First-principles data

Q: What does r2SCAN give for cubic Ti2Mn (Fd-3m, #227)?
A: The net moment is 0.2 μB per atom.

Task: estimate the r2SCAN result for hexagonal hafnium(III) nitride (P6_3/mmc, #194).
Answer: net moment 0.0 μB per atom

Task: estimate the r2SCAN+rVV10 result for monoclinic Na2HgS2 (P2_1/c, #14).
Answer: net moment 0.0 μB per atom

Task: estimate the HSEsol result for tetragonal Cs3MnF7 (P4/mbm, #127) (remark: the magnetic order is undecided).
Answer: net moment 0.3 μB per atom

Q: What does r2SCANh give for monoclinic ordered MgGeAs1.5P0.5 (C2, #5)?
A: The net moment is 0.0 μB per atom.

Task: estimate the r2SCAN result for chalcopyrite BeGeP2.
Answer: net moment 0.0 μB per atom

Q: What does r2SCAN+rVV10 give for LiTiO2 (I41/amd) (remark: the magnetic order is undecided)?
A: The net moment is 0.0 μB per atom.

Task: estimate the r2SCAN result for orthorhombic Rb2Ag3In (Pmma, #51).
Answer: net moment 0.0 μB per atom